Calculated properties

Compound  Space group  System  Theory  DFT-RPBE adsorption energy E_ads of N [eV]
Zn7CuLi24P4(0001) slab  #156  -  RPBE  -0.61
LaTh2GeSi4  Amm2  (010) surface  RPBE  -0.94
Ga3Y14NaS12(301) slab  #8  -  RPBE  -0.45
BiAl2Sb(120) slab  #26  -  RPBE  0.75